Calculated properties

Within PET-OMat-S (machine-learned potential), ScZnIn2 in Cmcm is found to have a lowest optical-branch frequency at the BZ center (negative for an imaginary mode) of 45.04 cm-1. Within PBEsol, Sr3PdCu in P21/m is found to have a lowest optical-branch frequency at the BZ center (negative for an imaginary mode) of 28.37 cm-1. CaMg5Y4 in P4/mmm was studied in PBEsol, where its lowest optical-branch frequency at the BZ center (negative for an imaginary mode) equals 53.62 cm-1. Within PET-OMAD-S (machine-learned potential), Ir8Cu in I4/mmm is found to have a lowest optical-branch frequency at the BZ center (negative for an imaginary mode) of 117.1 cm-1. V2NiSi2 in C2/m was studied in PBEsol, where its lowest optical-branch frequency at the BZ center (negative for an imaginary mode) equals 131.3 cm-1. RaCa2As2 in P-3m1 was studied in PET-MAD-S 1.6 (machine-learned potential), where its lowest optical-branch frequency at the BZ center (negative for an imaginary mode) equals 55.09 cm-1. MoAl2 in Cmcm was studied in PET-MAD-S 1.6 (machine-learned potential), where its lowest optical-branch frequency at the BZ center (negative for an imaginary mode) equals 170.3 cm-1. TiSiSb in P4/nmm was studied in PET-OMAD-S (machine-learned potential), where its lowest optical-branch frequency at the BZ center (negative for an imaginary mode) equals 110.2 cm-1. Within r2SCAN, EuHg3 in P63/mmc (remark: not the ground state) is found to have a lowest optical-branch frequency at the BZ center (negative for an imaginary mode) of 15.96 cm-1. Fe3Ir8 in C2/m was studied in PET-OMat-S (machine-learned potential), where its lowest optical-branch frequency at the BZ center (negative for an imaginary mode) equals 85.71 cm-1. SrCaNI in R-3m was studied in PBEsol, where its lowest optical-branch frequency at the BZ center (negative for an imaginary mode) equals 49.01 cm-1. Ag6Al in I4/mmm was studied in EAM (force field), where its lowest optical-branch frequency at the BZ center (negative for an imaginary mode) equals 45.00 cm-1. Within PBEsol, Nb3IrPt2 in P4/mmm is found to have a lowest optical-branch frequency at the BZ center (negative for an imaginary mode) of 75.26 cm-1. Within PBEsol, YScCS in R3m is found to have a lowest optical-branch frequency at the BZ center (negative for an imaginary mode) of 171.2 cm-1. Within PBEsol, Li2IrSi3 in P63/mmc is found to have a lowest optical-branch frequency at the BZ center (negative for an imaginary mode) of 120.3 cm-1. Fe3CoNi in R3m was studied in PET-OMat-S (machine-learned potential) (remark: not the ground state), where its lowest optical-branch frequency at the BZ center (negative for an imaginary mode) equals 29.29 cm-1.